1. gaseous Sn(OH)2, name: dihydroxotin: binary-encounter-Bethe (BEB) theory on G0W0 levels//ωB97X-D3(BJ) (remark: not checked against measurements) electron energy at the ionization cross section maximum 76 eV